Computed values

Task: estimate the MS2 result for Mg2PbSe2S (Cmc21, No. 36) (remark: doubtful: it includes the strain energy of another functional's geometry).
Answer: ΔH_f -1.03 eV/atom

Q: What does PET-OMAD-S+D3(BJ) (machine-learned potential) give for Sc6GaN7 (R-3m, No. 166)?
A: The ΔH_f is -1.95 eV/atom.

Q: What does PET-OMAD-S+D3(BJ) (machine-learned potential) give for PbGeAs2 (R3m, No. 160)?
A: The ΔH_f is 0.19 eV/atom.

Q: What does PET-OMAD-S (machine-learned potential) give for TaNbS5 (Pm, No. 6)?
A: The ΔH_f is -0.68 eV/atom.